* gaseous SnF4(py), name: tetrafluoro(pyridine)tin: G0W0@ωB97X-D3(BJ)//ωB97X-D3(BJ) ionisation energy of occupied level 1, counted from the highest, degenerate levels grouped 11.1 eV